DFT results

At the r2SCAN level, HoTm intermetallic in P4/mmm, No. 123 shows a volume of 30.6 Å³ per atom.